First-principles data

Within r²SCAN and r²SCAN+rVV10, BaSrZnS₃ in Pnma, No. 62 is found to have a total (electronic + ionic) dielectric constant of 11.4.

Within r2SCAN, Ag₄ZrS₄ in I4̄2m, No. 121 is found to have a ΔH_f of -0.63 eV/atom.

NaCdPO4 in Pnma was studied in r2SCAN, where its specific heat at constant volume at 298 K equals 0.540 J g⁻¹ K⁻¹.

GaAlO₃ in R32, No. 155 was studied in r2SCAN, where its implicit (volume expansion) part of the temperature derivative of the energy gap at 300 K equals -0.25 meV/K, its zero-point lattice expansion (ZPLE) contribution to the band gap ZPR equals -111 meV and its thermal expansion contribution to the band gap renormalization at 300 K (including zero-point expansion) equals -148 meV.

Ca₂CoRhO₆ in P1̄, No. 2 was studied in r²SCAN+U (remark: has imaginary modes; may be too low, without LO-TO splitting), where its frequency of the highest phonon mode equals 704 cm⁻¹.

Y2MnCrO6 in P21/c was studied in r²SCAN+U, where its energy above the convex hull equals 9 meV/atom and its crystal density equals 5.68 g cm⁻³.

Within r²SCAN+rVV10 and r²SCAN, BaAg2SiTeSe3 in P1 (remark: signs depend on the cell's orientation) is found to have a piezoelectric modulus d11 of 6.1 pC/N, a piezoelectric modulus d12 of -4.0 pC/N, a piezoelectric modulus d13 of 2.0 pC/N, a piezoelectric modulus d14 of 0.3 pC/N, a piezoelectric modulus d15 of -1.6 pC/N and a piezoelectric modulus d16 of -1.2 pC/N.

BiFeIn2O6 in R3 (at 300 K) was studied in r²SCAN+U, where its κ_L,a equals 4.3 W/m·K, its lattice thermal conductivity along the b axis equals 4.3 W/m·K and its lattice part of the thermal conductivity along c equals 3.9 W/m·K.

CuBO2 in I-42d was studied in r²SCAN+SOC (remark: The undoped crystal's own electrons and holes change the coefficient by 10 μV/K or more up to 10¹⁹ per cm³ at 900 K, and the second set's often at heavier doping and lower temperature too. Those values, of which some even have their sign reversed, hang on the gap, and on giving electrons and holes the same relaxation time. r2SCAN usually makes a gap too narrow. HSE06 gives these bands a gap of 2.85 eV; The holes are so heavy that they may hop rather than move in bands, which the calculation assumes), where its undoped a-axis Seebeck coefficient at 900 K equals -553 uV/K and its intrinsic Seebeck coefficient along the c axis at 900 K equals -576 uV/K.

Electrons as charge carriers in double perovskite Sr₂CdTeO₆ was studied in r²SCAN+SOC, where its thermopower S with 1e+18 carriers/cm³ at 600 K equals -470 uV/K, its thermopower S with 1e+19 carriers/cm³ at 600 K equals -276 uV/K and its thermopower S with 1e+20 carriers/cm³ at 600 K equals -108 uV/K.

Rb₂CuVS₄ in Fddd, No. 70 was studied in r²SCAN and r²SCAN+rVV10, where its high-frequency relative permittivity equals 4.53, its ionic dielectric constant ε_ion equals 2.41, its refractive index equals 2.13, its birefringence equals 0.479, its normal-incidence reflectance below the band gap equals 0.130 and its electronic dipole polarizability equals 26.7 Å³ per formula unit.

Within r²SCAN+SOC, valence-band holes in AgMnO₄ in P2₁/c, No. 14 (remark: The undoped crystal's own electrons and holes change the coefficient by 10 μV/K or more up to 10¹⁸ per cm³ at 600 K and up to 10²⁰ at 900 K, and the second set's often at heavier doping and lower temperature too. Those values hang on the gap, and on giving electrons and holes the same relaxation time. r2SCAN usually makes a gap too narrow. HSE06 gives these bands a gap of 1.41 eV) is found to have a thermopower S with 1e+18 carriers/cm³ at 300 K of 648 uV/K, a thermopower S with 1e+19 carriers/cm³ at 300 K of 450 uV/K, a thermopower S with 1e+20 carriers/cm³ at 300 K of 254 uV/K and a thermopower S with 1e+21 carriers/cm³ at 300 K of 79 uV/K.

Ti₂Ni₂GaSb in I4̄2d, No. 122 was studied in r2SCAN, where its root mean square atomic displacement (Ti, ∥ c, 298 K) equals 0.066 Å, its root-mean-square displacement of titanium perpendicular to the c axis at 298 K equals 0.067 Å, its root mean square atomic displacement (Ni, ∥ c, 298 K) equals 0.066 Å, its root-mean-square displacement of nickel perpendicular to the c axis at 298 K equals 0.065 Å, its root mean square atomic displacement (Ga, ∥ c, 298 K) equals 0.068 Å and its root-mean-square displacement of gallium perpendicular to the c axis at 298 K equals 0.071 Å.

Sr₂CuF₆ in Cmce, No. 64 was studied in r²SCAN and HSE06, where its total (electronic + ionic) dielectric constant equals 6.4.

BaMg2V2O8 in R-3 (at 300 K) was studied in r2SCAN, where its median phonon mean free path for heat conduction equals 9.0 nm, its κ-weighted median phonon speed equals 2.7 km/s and its τ_median of heat-conducting phonons equals 4.1 ps.

B19 WIr was studied in r2SCAN (remark: without LO-TO splitting), where its highest phonon wavenumber at q = 0 (without LO–TO splitting) equals 186 cm⁻¹.